DFT results

According to r2SCAN with HSE06's shift, non-crystalline Ge0.41As0.26Se0.2S0.13 (remark: a learned potential made the glass; this method failed a lab check: Tauc gap, between like materials) has a calculated Tauc gap of 0.828 eV.

At the r²SCAN level, amorphous Ni80N14Ti6 (remark: a learned potential made the glass) shows a density of 8.106 g/cm³, a mean coordination of 11.2, a mean bond length of 2.452 Å and a formation energy of 0.0110 eV/atom.

According to r2SCAN+rVV10, non-crystalline Zr0.48La0.26Si0.14Ti0.12O1.87 (remark: a learned potential made the glass) has a density of 5.175 g/cm³, a Young's modulus of 107 GPa, a mean coordination of the cations of 6.25, a mean bond length of 2.189 Å and a formation energy of -3.58 eV/atom.

According to r2SCAN+rVV10, non-crystalline zirconium yttrium hafnium oxynitride (Zr0.7Y0.21Hf0.09O1.676N0.146) (remark: a learned potential made the glass) has a density of 5.845 g/cm³, a Young's modulus of 128 GPa, a mean coordination of the cations of 6.39, a mean bond length of 2.171 Å and a formation energy of -3.54 eV/atom.

At the r2SCAN+rVV10 level, non-crystalline Hf0.37Zr0.36Al0.27O1.86 (remark: a learned potential made the glass) shows a density of 6.493 g/cm³, a Young's modulus of 141 GPa, a mean coordination of the cations of 5.85, a mean bond length of 2.045 Å and a formation energy of -3.57 eV/atom.

At the r2SCAN+rVV10 level, amorphous Ta53Si47 oxide (remark: a learned potential made the glass) shows a density of 4.984 g/cm³, a Young's modulus of 70.2 GPa, a mean coordination of the cations of 4.73, a mean bond length of 1.811 Å and a formation energy of -2.99 eV/atom.

According to r²SCAN, non-crystalline Ti0.54Al0.46O1.77 (remark: a learned potential made the glass) has a static dielectric constant of 20.5.

According to r2SCAN+rVV10, non-crystalline antimony-tellurium (20 at.% Sb and 80 at.% Te) (remark: a learned potential made the glass) has a density of 5.850 g/cm³, a Young's modulus of 19.8 GPa, a mean coordination of 2.51 and a formation energy of 0.0592 eV/atom.

At the r²SCAN level, amorphous Hf57Al26Ba17 oxynitride with 8% N (remark: a learned potential made the glass) shows a static dielectric constant of 15.2.

According to r2SCAN with HSE06's shift, non-crystalline silicon aluminum yttrium oxynitride (Si0.7Al0.23Y0.07O0.489N0.908) (remark: a learned potential made the glass) has a calculated Tauc gap of 4.68 eV and a refractive index at 633 nm of 1.918.

According to r²SCAN, non-crystalline silicon-nitrogen (45 at.% Si and 55 at.% N, ρ = 3.016 g/cm³) (remark: a learned potential made the glass) has a static dielectric constant of 9.22.

According to r²SCAN, amorphous Si64Zr25Al11 oxynitride with 47% N (remark: a learned potential made the glass) has a static dielectric constant of 10.9.